{"formula": "Si6As8Se3", "sg": "P31m", "xc": "r2SCAN+D4", "lightest principal electron mass [mₑ]": 0.28, "electron effective mass in the heaviest direction [mₑ]": 0.99, "vertical energy gap from the conduction band edge to the next band up [eV]": 0.61, "closest approach in energy of the next band to the lowest conduction band in the vicinity of the CBM [eV]": 0.01, "absolute CBM offset between spin channels [eV]": 0.00, "mh* along the lightest direction [mₑ]": 0.28}
{"formula": "Ca2Cu3Zn8Al6", "sg": "P-1", "case": "(100) surface", "xc": "r²SCAN", "E_vac − EF [eV]": 3.97}
{"formula": "GeSiB5", "sg": "C2", "case": "(20-1) surface", "xc": "r2SCAN+rVV10", "E_vac − E_VBM [eV]": 4.80}
{"formula": "orthorhombic LiNiSi", "sg": "Pnma, no. 62", "xc": "r2SCAN, for the best-conducting or the mean polarisation", "remark": "above a zero of ε1 at 3.60 eV that is too damped to count", "energy ħω_pl of the lowest plasma resonance (highest-conductivity or mean polarisation) [eV]": 17.50}
{"formula": "tetragonal Be2SnSiP4", "sg": "P-4m2, no. 115", "xc": "r²SCAN", "calculated density [g cm⁻³]": 3.28, "energy above the convex hull of competing phases [meV atom⁻¹]": 35, "cohesive energy (E_coh) [eV atom⁻¹]": 3.98}
{"formula": "AgZn2BO4", "sg": "I-42m", "xc": "HSE06", "calculated E_gap [eV]": 2.13}
{"formula": "rhombohedral Y2Rh3Cu", "sg": "R-3m, no. 166", "case": "spin-orbit: if heavy", "xc": "r2SCAN with the coupling to phonons", "γ (r2SCAN, with SOC correction if any) [mJ/(mol K²)]": 14.66}
{"formula": "tetragonal MgZn2BeO4", "sg": "I-42m, no. 121", "xc": "r2SCAN, of the electrons alone, at long wavelengths", "birefringence magnitude": 0.004, "refractive index": 1.871}